Computed values

Crystal; System; Method; Remark; Quadrupole coupling C_Q of ¹⁷O [MHz]
amorphous InGaZnO4 generated with a cooling rate of 3 K/ps; "O atom (bonded to 2 In and 1 Ga; 3.70 Å from the defect) at an O vacancy holding two H (charge +2; as one H on metal and a hydroxyl; the missing O was bonded to 3 Ga; nearest metals Ga at 1.6 Å, Ga at 2.1 Å, Ga at 2.7 Å, Ga at 2.9 Å and In at 3.4 Å)"; LAK on r²SCAN geometries; "such values missed their lab check; a learned potential made the glass; includes a lasting rearrangement of the glass"; 4.04